When hexagonal ErNiAl (P6̄2m) is calculated with r²SCAN, the volume per atom is 17.5 Å³ per atom.